DFT results

Compound  Symmetry  System  Theory  net magnetization [μB/atom]
tetragonal Fe7Ir (100)  I4/mmm, tetragonal  10.1 Å thick film  r2SCAN  2.57